First-principles data

DFT (PBEsol) gives CoPd2Zn (P4mm) (+0.75% biaxial strain in the (001) plane) a lattice strain Δd/d0 of the (001) planes of -1.222 %. DFT (PBEsol) gives SrTiO3 (I4/m) (+1% biaxial strain in the (001) plane) a lattice strain Δd/d0 of the (001) planes of -0.498 %. DFT (r2SCAN) gives Ga3Al2As5 (No. 119) (biaxially strained by +1% in the (001) plane) a lattice strain Δd/d0 of the (001) planes of -0.915 %. DFT (PBEsol) predicts that LaNd2SnO (No. 123) (biaxially strained by +2% in the (001) plane) has a lattice strain Δd/d0 of the (001) planes of -1.119 %. DFT (r2SCAN) gives ScAg2O4 (I41/a) (+1% biaxial strain in the (001) plane) a lattice strain Δd/d0 of the (001) planes of -0.821 %. hybrid DFT (HSE06) predicts that SrCaF4 (No. 123) (biaxially strained by -3% in the (001) plane) has a lattice strain Δd/d0 of the (001) planes of 1.906 %. DFT (PBEsol) predicts that HfFeBC (No. 129) (biaxially strained by +4.5% in the (001) plane) (remark: not the ground state) has a lattice strain Δd/d0 of the (001) planes of -2.562 %. DFT (r2SCAN) predicts that Ti5MoCo4 (No. 123) (biaxially strained by +0.75% in the (001) plane) has a lattice strain Δd/d0 of the (001) planes of -0.523 %. DFT (r2SCAN) gives Ba2Au4Zn3Ga (No. 115) (biaxially strained by +4.5% in the (001) plane) a lattice strain Δd/d0 of the (001) planes of -5.000 %. DFT (PBEsol) gives CaCuFeGe2 (No. 119) (biaxially strained by -2.4% in the (001) plane) (remark: not the ground state) a lattice strain Δd/d0 of the (001) planes of 2.572 %. DFT (PBEsol) predicts that Cr2FeGaN (No. 123) (biaxially strained by +1.2% in the (001) plane) has a lattice strain Δd/d0 of the (001) planes of -0.675 %. DFT (PBEsol) predicts that NiPd2Fe (No. 123) (biaxially strained by +1% in the (001) plane) has a lattice strain Δd/d0 of the (001) planes of -1.274 %.